Calculated properties

According to PBE0@PBE, the (0001) surface of hexagonal Li3Sb in P63/mmc (12.5 Å film) has a VBM depth below vacuum of 3.80 eV. When Li3Sb (α, Na3As type, P63/mmc) is measured, the ionisation energy is 3.9 eV (photoemissive threshold).
At the hybrid DFT (HSE06) level, the (010) facet of monoclinic SnGeSi in Cm (H-terminated 8.4 Å slab) shows a VBM depth below vacuum of 5.02 eV.